First-principles data

## Hf2ZrS2Se4, freestanding sheet, uniaxial strain of +0.75% in the sheet plane, transverse to the shortest primitive vector
DFT (LDA) results
remark: doubtful
mean electron effective mass: 0.40 m_e

## trigonal TiSiC2 in P3m1, pressure: 12 GPa
GLLB-SC results
calculated smallest direct gap: 2.289 eV

## HfNb2TiO8 in Pm, at 8 GPa
DFT-r2SCAN results
volume: 11.3 Å³/atom

## NbMo3 in Cmmm, -1% uniaxial strain along [010]
SCAN results
density of states within about 0.2 eV of the Fermi level: 0.475 states/eV per atom
mean Fermi velocity: 7.443 10⁵ m/s

## tetragonal InGa2P2Sb in I-4m2
DFT-PBEsol results
density: 4.942 g/cm³
mean distance to the nearest neighbour: 2.466 Å
lattice constant a: 4.105 Å
lattice constant c: 17.47 Å
mean distance from the P site to its 4 nearest neighbours: 2.479 Å

## trigonal ordered Al0.5Ga0.5As in P3m1, lattice parameters set to AlGaP2 values
RPBE results
remark: doubtful
static dielectric constant: 11.8

## monoclinic YSc2InN4 in P2/m, under +3% shear between [100] and [010]
PET-OMat-S (machine-learned potential) results
energy relative to the unstrained cell: 4.185 meV/atom
shear stress: 3.508 GPa

## K2Li2GeSe4 in Fddd
DFT-PBEsol results
remark: doubtful: it includes the strain energy of another functional's geometry
formation energy: -0.96 eV/atom

## cubic Si4GeC3 in P-43m, (110)-plane biaxial strain: -1%
DFT-PBE results
calculated band gap: 0.00 eV

## trigonal zirconium(IV) sulfide in P-3m1
PBE+D3(BJ) results
formation energy: -1.66 eV/atom
experiment: formation enthalpy -135.3 kcal/mol, or -1.956 eV/atom (298 K)

## tetragonal Sr3Ru2O5Br2 in I4/mmm, biaxially strained by +3% in the (001) plane, cell otherwise fixed
DFT-PBE results
calculated band gap: 0.00 eV

## trigonal GaBNP in P3m1
rev-vdW-DF2 results
formation energy: -0.36 eV/atom

## orthorhombic TaNb2C3 in Immm, (100)-plane biaxial strain: -3.6%
DFT-PBE results
longest distance from Nb to its first shell of neighbours: 2.237 Å
strain normal to the (100) plane: 2.452 %

## Mg3Cd4HgSe8 in Pm, -2% biaxial strain in the (010) plane
B3LYP results
calculated smallest direct gap: 2.256 eV

## orthorhombic WTi in Imma
DFT-r2SCAN results
calculated band gap: 0.00 eV

## CuAu-ordered InGaSb2 in P-4m2
PET-MAD-S 1.6 (machine-learned potential) results
lowest optical phonon at the zone centre (negative if imaginary): 51.05 cm⁻¹

## tetragonal Co3PtNiSi5 in P4mm
DFT-PBE results
net magnetic moment: 0.16 μB/atom

## tetragonal calcium titanium sulfide in P4mm
SevenNet-0 (machine-learned potential) results
lowest optical phonon at the zone centre (negative if imaginary): 25.49 cm⁻¹

## tetragonal ordered Mg0.5Zn0.5S in P-4m2
DFT (LDA) results
volume: 20.2 Å³/atom

## monoclinic barium dititanate in C2, (100)-plane biaxial strain: -1.2%
DFT-PBEsol results
hole mass (harmonic mean over directions): 2.465 m_e
energy relative to the unstrained cell: 2.873 meV/atom
mean in-plane stress, positive in tension: -2.969 GPa

## orthorhombic HfVO4 in Cmmm
CHGNet 0.3.0 (machine-learned potential) results
volume: 11.5 Å³/atom

## rhombohedral lithium aluminum disulfide in R-3m
DFT (LDA) results
elastic Debye temperature: 585.6 K

## trigonal ordered Sn0.2Si0.8C in P3m1
GW (G₀W₀@PBE) results
calculated band gap: 1.30 eV

## Sb2Se2Te in R-3m, -1% biaxial strain in the (0001) plane
PBE+D3(BJ) results
lattice constant a: 4.068 Å
lattice constant c: 28.89 Å
density: 6.365 g/cm³
mean distance to the nearest neighbour: 2.871 Å
shortest distance from Se to its first shell of neighbours: 2.808 Å
longest distance from Se to its first shell of neighbours: 2.808 Å
experiment: unstrained Sb2Se2Te (tetradymite type, R-3m): a = 4.105 Å